First-principles data

chromium tantalum oxide CrTaO₄ in #13, (110) face by DFT (r2SCAN) => surface energy 1.63 J/m2
CuAg₂AsSe₄ in #82, (121) face by r2SCAN+rVV10 => surface energy 0.47 J/m2
BeRuTcY₂B₃ in #7, (101̄) face by DFT (r2SCAN) => surface energy 2.02 J/m2
ordered Ge₀.₅Si₀.₅F₃ in #15, (100) face by r2SCAN+rVV10 => surface energy 0.39 J/m2
titanium tantalum tungsten boride TiTa₅W₅B₂ in #38, (113) face by DFT (r2SCAN) => surface energy 3.26 J/m2
Lu3BiMo2O12 in P2, (100) surface by r2SCAN+U => surface energy 0.87 J/m2
indium aluminum bismuth antimonide In₂Al₃BiSb₄ in #160, (0001) face by r2SCAN+rVV10 (remark: may be polar) => surface energy 0.81 J/m2
ordered Mg₀.₂₅Zn₀.₇₅BeTe₂ in #81, (110) face by DFT (r2SCAN) => surface energy 0.37 J/m2
ScAsS in P-3m1, (0001) surface by DFT (r2SCAN) => surface energy 0.03 J/m2
Ca₂MgC₃O₉ in #159, (101̄0) face by DFT (r2SCAN) => surface energy 0.74 J/m2
bismuth titanium oxide Bi₃Ti₃O₁₁ in #201, (111) face by DFT (r2SCAN) => surface energy 0.85 J/m2
Pb2ZrTiO6 in R3m, (11-23) surface by DFT (r2SCAN) (remark: may be polar) => surface energy 1.23 J/m2
Pb2GeO6 in P321, (11-21) surface by DFT (r2SCAN) => surface energy 1.01 J/m2
rubidium nickel phosphide RbNi₂P₂ in #63, (001) face, no spin by DFT (r2SCAN) => surface energy 0.40 J/m2
thallium tin iodide Tl₂SnI₆ in #225, (111) face by DFT (r2SCAN) => surface energy 0.02 J/m2
strontium molybdenum oxide SrMo₅O₈ in #14, (011) face by DFT (r2SCAN) => surface energy 1.11 J/m2